Computed values

Q: What does r2SCAN give for a CaC2-type BaO$_{2}$(110) slab (slab thickness = 8.0 Å)?
A: The ionization potential (IP) is 3.36 eV.

Task: estimate the BLYP+D3(BJ) result for a sheet of In$_{2}$SeS in R3m, rhombohedral (3 monolayers) (remark: doubtful).
Answer: ionization potential (IP) 5.63 eV